## monoclinic HfO₂, Mo at the Hf position (Mo_Hf), charge -1, spin 3/2, about C1 symmetry, nucleus: Hf with 7 O at 2.05 to 2.26 Å, 3.38 Å from the atom with the most spin
HSE06 results
net spin on the atom (in its Voronoi cell): 0.002 electrons
net d spin on the atom (in its PAW sphere): 0.002 electrons

## interstitial O₂ in amorphous In-Zn-O (In:Zn = 2:1), void-adjacent site where it sits as triplet O₂ in charge state 0, one O not bonded to any metal, the other bonded to In at 2.56 Å
HSE06 (relaxed in HSE06) results
remark: a learned potential made the glass; not checked against measurements, and a related check on crystals missed; one site in one model
effective correlation energy U: -0.31 eV

## surface reaction WOF₄(ads) + AlH₃(ads) → AlH₃F(ads) + WOF₃(ads) on W(110)
harmonic transition-state theory on r²SCAN+rVV10//rev-vdW-DF2 results
remark: the same calculation in rev-vdW-DF2 missed its lab check on barriers
log10 of the forward rate constant in s⁻¹ (200 °C, per site at unit coverages): 8.0
log10 of the forward rate constant in s⁻¹ (300 °C, per site at unit coverages): 8.7
log10 of the forward rate constant in s⁻¹ (400 °C, per site at unit coverages): 9.2
log10 of the backward rate constant in s⁻¹ (300 °C, per site at unit coverages): -6.7

## free pair of neutral phosphorus and zinc atoms, lowest electronic state found, head-on collision, vs. center-of-mass energy
scalar-relativistic LDA results
remark: not checked against measurements
distance of closest approach (at 1000 eV): 0.4762 Å
distance of closest approach (at 3000 eV): 0.3184 Å

## RuBr(CO)₃ → RuBr(CO)₂ + CO (gas phase)
CCSD(T)//ωB97X-D3(BJ) results
remark: not checked against measurements
bond dissociation energy at 0 K: 1.22 eV

## gas-phase reaction Hf(MeCp)2(CH3)2 + HOSiH2OSiH2OH → Hf(OSiH2OSiH2OH)(MeCp)(CH3)2 + MeCpH, path: direct proton transfer from the second OH; second reactant: a molecular model of a pair of neighbouring silanols; surface modeled: silica; MeCpH: 1-methylcyclopentadiene
ωB97X-D3(BJ) results
transition-state entropy at 298 K and 1 bar (relative to the separated reactants, singlet path, step 1 of 2): -227.6 J/(mol K)
zero-point contribution to the transition-state enthalpy (relative to the separated reactants, singlet path, step 1 of 2): -5.3 kJ/mol

## vacancy-compensated Ni-doped Pca2₁ HfO₂, Ni on 9.38% of cation sites and vacancies on 4.69% of O sites, stress-free, one Hf₂₉Ni₃O₆₁ SQS, monodomain, 1 = long axis, 3 = polarization direction with fluorite as the nonpolar reference
r2SCAN results
remark: not checked against measurements
elastic constant C11: 342 GPa
elastic constant C22: 362 GPa
elastic constant C33: 366 GPa
elastic constant C23: 121 GPa
elastic constant C13: 108 GPa
elastic constant C12: 135 GPa

## wurtzite Al₀.₇₅Sc₀.₂₅N with 2.08% Hf on the cation sublattice and 2.08% C on the anion sublattice, fully relaxed Al₃₅Sc₁₂HfCN₄₇ supercell, one special quasi-random structure
r²SCAN+rVV10 results
mean Born effective charge of Al (perpendicular to c): 2.62 e
mean Born effective charge of Al (along c): 2.76 e
mean Born effective charge of Sc (perpendicular to c): 3.01 e
mean Born effective charge of Sc (along c): 3.29 e
mean Born effective charge of Hf (perpendicular to c): 3.02 e
mean Born effective charge of Hf (along c): 3.55 e

## gaseous SiEtF2, name: ethyldifluorosilicon
binary-encounter-Bethe (BEB) theory on Hartree-Fock orbitals with an ωB97M-V threshold results
remark: not checked against measurements
total electron-impact ionization cross section at 70 eV: 9.42 Å²
total electron-impact ionization cross section at 100 eV: 9.50 Å²
total electron-impact ionization cross section at 200 eV: 7.95 Å²
total electron-impact ionization cross section at 500 eV: 4.88 Å²
total electron-impact ionization cross section at 1000 eV: 3.02 Å²

## Al(CH₃)₃Cl* → Al(CH₃)₃* + Cl* on Rh(111)
harmonic transition-state theory on rev-vdW-DF2 results
remark: this method missed its lab check on barriers; an earlier saddle may be higher; the saddle is mainly another motion than the bond's breaking; further bonds break past the saddle
log10 of the backward rate constant in s⁻¹ (300 °C, per site at unit coverages): -1.0

## T-phase (P42/nmc) ZrO₂ (100) film with 8 layers of metal ions and vacuum on both sides, clean (2×1) slab, indexed to a 3.6 Å × 3.6 Å × 5.2 Å cell
PBEsol on r²SCAN+rVV10 geometries results
remark: not checked against measurements
energy of the crystal that it was cut from relative to the bulk monoclinic (P21/c) phase: 78.7 meV per cation

## bixbyite In2O3 in Ia-3, Ti on In's site, in its lowest form at each charge
DD-r²SCAN results
remark: not checked against measurements
relaxation volume (charge +1, Fermi level at the valence band top): -7.4 Å³
relaxation volume (charge +1, Fermi level at the conduction band bottom): -1.7 Å³
slope of the formation energy with tensile biaxial strain in the (001) plane (charge +1, Fermi level at the valence band top, minimum over orientations): 77 meV/%
slope of the formation energy with tensile biaxial strain in the (001) plane (charge +1, Fermi level at the valence band top, maximum over orientations): 90 meV/%
slope of the formation energy with tensile strain under uniaxial stress along [110] (charge +1, Fermi level at the valence band top, minimum over orientations): 26 meV/%
slope of the formation energy with tensile strain under uniaxial stress along [110] (charge +1, Fermi level at the valence band top, maximum over orientations): 31 meV/%